Calculated properties

YRuVO6 [Pc]
functional: r²SCAN+rVV10
V/N: 12.1 A^3/atom